Compound & Case & Theory & Remark & Stable charge state q at EF = EV (amorphous InGa3Zn2O8) [e] & Defect charge state with the Fermi level at the conduction band edge of amorphous InGa3Zn2O8 [e] \\
\hline
near-interface Ga_Hf in an a-HfO2/a-InGa3Zn2O8 stack & 6.1 Å from interface 1 in a-HfO2, coordinated by 7 O & TASK & one site in one model; shallow levels aren't counted; includes a wider rearrangement of the stack; a charge that is stable in HSE06 wasn't tried in r2SCAN & 2 & -1 \\